Simulation summary

Formula, Symmetry, Case, Functional, Distance between P and its nearest N neighbour [Å], Bond-stretching force constant k between P and its nearest N neighbor [eV/Å²], Distance between P and its nearest Al neighbour [Å], Bond-stretching force constant k between P and its nearest Al neighbor [eV/Å²], Interatomic distance r_P–Al (2nd nearest Al) [Å], P–Al stretching force constant for the 2nd nearest Al atom [eV/Å²]
wurtzite AlN, P63mc, "interstitial P, charge -1", GGA-PBEsol, 1.73, 21.1, 2.15, 15.8, 2.17, 14.4